Calculated properties

| Formula | Symmetry | Case | Theory | Remark | Result |
|---|---|---|---|---|---|
| CdPb₄Se₅ | I4/mmm | - | TM | - | hole effective mass (harmonic mean over directions) 0.242 m₀; 50th-percentile optical transition energy 2.714 eV |
| La3TiO4Cl5 | Pnma | -3% biaxial strain in the (100) plane, other dimensions held | DFT (PBEsol) | - | hole effective mass (harmonic mean over directions) 0.862 m₀; elastic strain energy 22.07 meV atom⁻¹; average in-plane normal stress (+ tensile, − compressive) -6.813 GPa |
| Pt4S | P-421c | - | PET-OMat-S (machine-learned potential) | - | mean atomic volume 15.6 Å^3/atom |
| ZnHgCd₄Te₆ | P3m1 | ε = +3% along [0001], all other strain components zero | Stillinger-Weber (force field) | - | elastic strain energy 6.488 meV atom⁻¹; uniaxial stress σ (positive in tension) 2.089 GPa |
| PdNb₂Ta₈ | C2/m | - | LDA (VWN) | - | DOS near E_F (about ±0.4 eV) 0.986 states/eV per atom |
| Sn₂CuYS₄ | P2/m | - | SevenNet-l3i5 (machine-learned potential) | - | B_0 46 GPa |
| LaSr₅N₄ | C2/m | ε_biax = +0.5% in the (100) plane | DFT (r2SCAN) | - | longest Sr–neighbour distance in the first coordination sphere 2.780 Å |
| Fe₄Si₃Ge₅ | C2 | - | DFT (LDA) | doubtful: the gap is so narrow that the bands may be crossed or inverted | calculated band-gap energy 0.06 eV |
| FeCoLiO₃ | C2 | - | DFT (LDA) | - | DOS near E_F (about ±0.4 eV) 0.762 states/eV per atom; spin polarization near the Fermi level -16.78 %; maximum local spin moment 3.570 μ_B |
| AlGaP₂ | P3m1 | - | MS2 | - | mean atomic volume 20.6 Å^3/atom |
| K2ZrTiO6 | Cm | - | hybrid DFT (HSE06) | - | shortest O nearest-neighbour distance 1.438 Å; longest O–neighbour distance in the first coordination sphere 2.121 Å |
| TlOsBr₆ | R-3m | - | DFT (PBEsol) | - | hole effective mass (harmonic mean over directions) 1.179 m₀; maximum local spin moment 1.606 μ_B |
| Ir₃CoGe₂ | P3m1 | - | DFT (PBEsol) | - | mean atomic volume 14.0 Å^3/atom |
| ZnRu₃Si₂ | P4/mmm | P = 3 GPa | DFT (r2SCAN) | - | mean atomic volume 12.6 Å^3/atom |
| NiPt₄Ti₅Ge₅ | R3m | P = 3 GPa | DFT (PBEsol) | - | mean atomic volume 16.5 Å^3/atom |
| Bi₅SnBa₂ | I4mm | - | DFT (PBEsol) | - | lowest Γ-point phonon frequency excluding acoustic modes (imaginary reported as negative) 31.27 cm-1 |